DFT (LDA) run on La2GaAlSe6 (space group C2/m) (remark: doubtful: the gap is so narrow that the bands may be inverted) finished: hole mass (harmonic mean over directions) = 0.291 m_e